First-principles data

With LDA, we obtain for monoclinic P21/c ZrO₂ with 6.25% cation-site Gd doping and 1.56% of O sites vacant for charge compensation (stress-free, Zr₃₀Gd₂O₆₃ SQS supercell, one configuration) (remark: not checked against measurements) a shortest edge of the pseudocubic cell of 5.127 Å, a middle edge of the pseudocubic cell of 5.186 Å and a longest edge of the pseudocubic cell of 5.275 Å.

Calculations on the decomposition RhH(PF₃)₂* → Rh(PF₃)₂* + H* over MnP-structured RhSi (011), Si termination, axes b < a < c with harmonic transition-state theory on optB88-vdW//rev-vdW-DF2 (remark: the same calculation in rev-vdW-DF2 missed its lab check on barriers) yield a log10 of the forward rate constant in s⁻¹ (200 °C) of 9.2, a log10 of the forward rate constant in s⁻¹ (300 °C) of 10.0, a log10 of the forward rate constant in s⁻¹ (400 °C) of 10.5 and a log10 of the backward rate constant in s⁻¹ (300 °C, per site at unit coverages) of 8.7.

Calculations on an atomic H adsorbate on the (110)-oriented surface of Mo (No. 229) (unreconstructed, with the step along [1-11], on the vicinal (5 4 -1) surface with terraces 11.5 Å wide, one H per 8.1 Å of step, with H at the step, bonded to 2 Mo of the step's foot and 1 Mo of the terrace) with GGA-PBEsol (remark: not checked against measurements; on a coarse k-mesh; may be a saddle) yield an energy above its best site at the step of 0.22 eV.

With r²SCAN, we obtain for off-center N on the Si site in Mo₅Si₃ (No. 140) (Si(8h)) (remark: not checked against measurements) a formation energy relative to that of N's most stable site (extreme Mo-rich limit, where a native defect costs no energy) of 0.00 eV, a formation energy relative to that of N's most stable site (extreme Si-rich limit, where a native defect costs no energy) of 1.66 eV and a formation energy relative to that of N's most stable site (chemical potentials midway between their two extremes) of 0.57 eV.